* wurtzite gallium nitride [P63mc], chlorine at the nitrogen position (Cl_N), charge +2, C3v symmetry, atom: the defect's Cl, with 4 Ga as neighbours: HSE06 at r²SCAN's lattice Einstein frequency along the stiffest axis (all other atoms fixed, 72-site supercell, single k-point) 275 cm-1
* alpha-quartz silica, interstitial copper atom complexed with carbon at the oxygen position (Cu_i–C_O), charge 0, C1 symmetry, atom: the defect's C, with 2 Si and 1 Cu as neighbours: PBEsol at r²SCAN's lattice highest local vibrational mode (LVM) frequency with only this atom allowed to move 1038 cm-1
* alpha-alumina [R-3c], oxygen interstitial complexed with carbon at the aluminum position (O_i–C_Al), charge +1, C1 symmetry, atom: the defect's O, with 1 C and 1 O as neighbours: r²SCAN highest local vibrational mode (LVM) frequency with only this atom allowed to move 775 cm-1, ν̃_E (intermediate-stiffness axis, all other atoms fixed) 655 cm-1, Einstein-oscillator wavenumber ν̃_E for one atom vibrating along its axis of smallest force constant in an otherwise rigid lattice 386 cm-1
* 4H-silicon carbide [P63mc], vanadium at the silicon position complexed with sulfur at the carbon position, 4H polytype, charge +2, Cs but nearly C3v symmetry, atom: the defect's S, with 3 Si and 1 V as neighbours: r²SCAN highest local vibrational mode (LVM) frequency with only this atom allowed to move 400 cm-1, ν̃_E (intermediate-stiffness axis, all other atoms fixed) 398 cm-1, Einstein-oscillator wavenumber ν̃_E for one atom vibrating along its axis of smallest force constant in an otherwise rigid lattice 375 cm-1
* diamond cubic silicon [Fd-3m], silicon interstitial complexed with substitutional arsenic (Si_i–As_Si), charge +1, C1 but nearly Cs symmetry, atom: the defect's Si, with 6 Si and 1 As as neighbours: HSE06 at r²SCAN's lattice (remark: the structure may be metastable in r2SCAN; further local modes may be missing) Einstein frequency along the stiffest axis (all other atoms fixed, 64-site supercell, single k-point) 364 cm-1
* wurtzite ZnO [P63mc], Ag on Zn's site next to interstitial H, charge 0, Cs symmetry, atom: the defect's H, with 1 O and 1 Ag as neighbours: r²SCAN highest local vibrational mode (LVM) frequency with only this atom allowed to move 3279 cm-1, ν̃_E (intermediate-stiffness axis, all other atoms fixed) 706 cm-1, Einstein-oscillator wavenumber ν̃_E for one atom vibrating along its axis of smallest force constant in an otherwise rigid lattice 693 cm-1
* HfZrO4 (HZO) [Pc], interstitial nitrogen atom (N_i), polar orthorhombic phase, Hf and Zr in alternate (001) planes, charge -1, at a 3-fold site of O, C1 symmetry, atom: the defect's N, with 1 O, 2 Zr and 1 Hf as neighbours: r²SCAN highest local vibrational mode (LVM) frequency with only this atom allowed to move 714 cm-1, ν̃_E (intermediate-stiffness axis, all other atoms fixed) 625 cm-1, Einstein-oscillator wavenumber ν̃_E for one atom vibrating along its axis of smallest force constant in an otherwise rigid lattice 484 cm-1
* InGaZnO4 (IGZO) [P2/m], oxygen interstitial complexed with aluminum at the zinc position (O_i–Al_Zn), Ga and Zn ordered in rows, charge -1, C1 symmetry, atom: the defect's O, with 1 Al, 1 Ga and 1 Zn as neighbours: r²SCAN (remark: further local modes may be missing) highest local vibrational mode (LVM) frequency with only this atom allowed to move 858 cm-1, ν̃_E (intermediate-stiffness axis, all other atoms fixed) 459 cm-1, Einstein-oscillator wavenumber ν̃_E for one atom vibrating along its axis of smallest force constant in an otherwise rigid lattice 269 cm-1
* baddeleyite-type hafnium oxide, interstitial hydrogen atom complexed with indium at the hafnium position (H_i–In_Hf), charge 0, C1 symmetry, atom: the defect's H, with 1 O and 1 Hf as neighbours: r²SCAN highest local vibrational mode (LVM) frequency with only this atom allowed to move 3472 cm-1, ν̃_E (intermediate-stiffness axis, all other atoms fixed) 908 cm-1, Einstein-oscillator wavenumber ν̃_E for one atom vibrating along its axis of smallest force constant in an otherwise rigid lattice 735 cm-1
* w-aluminum nitride, interstitial hydrogen atom complexed with oxygen at the nitrogen position (H_i–O_N), charge 0, Cs symmetry, atom: the defect's O, with 4 Al and 1 H as neighbours: r²SCAN highest local vibrational mode (LVM) frequency with only this atom allowed to move 548 cm-1, ν̃_E (intermediate-stiffness axis, all other atoms fixed) 523 cm-1, Einstein-oscillator wavenumber ν̃_E for one atom vibrating along its axis of smallest force constant in an otherwise rigid lattice 382 cm-1
* bixbyite indium oxide [Ia-3], oxygen interstitial (O_i), charge +1, C1 symmetry, atom: the defect's O, with 1 O and 2 In as neighbours: r²SCAN highest local vibrational mode (LVM) frequency with only this atom allowed to move 758 cm-1, ν̃_E (intermediate-stiffness axis, all other atoms fixed) 420 cm-1, Einstein-oscillator wavenumber ν̃_E for one atom vibrating along its axis of smallest force constant in an otherwise rigid lattice 202 cm-1
* zinc-blende indium phosphide, silicon at the indium position complexed with phosphorus on the indium site (Si_In–P_In), charge +1, Cs symmetry, atom: the defect's Si, with 4 P as neighbours: r²SCAN (remark: the defect has a further local mode, which wasn't calculated; further local modes may be missing) highest local vibrational mode (LVM) frequency with only this atom allowed to move 383 cm-1, ν̃_E (intermediate-stiffness axis, all other atoms fixed) 337 cm-1, Einstein-oscillator wavenumber ν̃_E for one atom vibrating along its axis of smallest force constant in an otherwise rigid lattice 322 cm-1
* β-silicon nitride [P63/m], silicon on the nitrogen site (Si_N), charge +1, C3 symmetry, atom: the defect's Si, with 1 N and 3 Si as neighbours: r²SCAN highest local vibrational mode (LVM) frequency with only this atom allowed to move 555 cm-1, ν̃_E (intermediate-stiffness axis, all other atoms fixed) 555 cm-1, Einstein-oscillator wavenumber ν̃_E for one atom vibrating along its axis of smallest force constant in an otherwise rigid lattice 364 cm-1
* monoclinic gallium oxide, oxygen interstitial complexed with zirconium at the gallium position (O_i–Zr_Ga), charge +1, at a 6-fold site of Ga and a 3-fold site of O, C1 symmetry, atom: the defect's O, with 1 O, 1 Ga and 1 Zr as neighbours: r²SCAN (remark: the structure may be metastable in r2SCAN) highest local vibrational mode (LVM) frequency with only this atom allowed to move 566 cm-1, ν̃_E (intermediate-stiffness axis, all other atoms fixed) 459 cm-1, Einstein-oscillator wavenumber ν̃_E for one atom vibrating along its axis of smallest force constant in an otherwise rigid lattice 313 cm-1, Einstein frequency along the stiffest axis (all other atoms fixed, 80-site supercell, single k-point) 569 cm-1
* C [Fd-3m], N on C's site next to O on C's site, charge +1, C3v symmetry, atom: the defect's N, with 3 C as neighbours: HSE06 at r²SCAN's lattice highest local vibrational mode (LVM) frequency with only this atom allowed to move 1000 cm-1